Simulation summary

[SevenNet-0 (machine-learned potential)] YCdAl4 (space group F-43m, no. 216): E_form = -0.2 eV per atom
[PBEsol] SrFeSn3 (space group I4mm): E_form = -0.3 eV per atom
[PBEsol] Mg3PbH2 (space group Cmcm, no. 63): E_form = -0.1 eV per atom
[PET-OMAD-S (machine-learned potential)] Cu3Sn (space group P6_3/mmc, no. 194): E_form = 0.0 eV per atom [experiment: Cu3Sn (ε): formation enthalpy -30 kJ/mol]